DFT results

Formula & Case & Theory & Remark & Result \\
\hline
heavily doped InSb (F-43m) with 6.25% substitution of Sb by S ([S] = 9.0×10²⁰ cm⁻³) & periodic array of neutral dopants, at the undoped r2SCAN+rVV10 lattice, site symmetry -43m & r²SCAN & not checked against measurements & mean nearest-neighbor distance of S 2.699 Å; displacement of S from the lattice site 0.00 Å; mean nearest-neighbor distance of the replaced atom in the undoped host 2.824 Å \\
AsGa & vacancy-Si pair (V$_{\mathrm{Ga}}$–Si$_{\mathrm{As}}$), net spin 1 μB at charge -1 and 0 μB at charge -2 & DD-r²SCAN & one charge is never the lowest (negative U); such values missed their lab check & relaxation energy (charge -1, from the geometry of charge -2) 0.09 eV; Huang Rhys factor (charge -1, from the geometry of charge -2) 6.5; effective phonon energy (charge -1, along the -1/-2 configuration coordinate) 12 meV; relaxation energy (charge -2, from the geometry of charge -1) 0.12 eV; Huang Rhys factor (charge -2, from the geometry of charge -1) 8.1; effective phonon energy (charge -2, along the -1/-2 configuration coordinate) 13 meV \\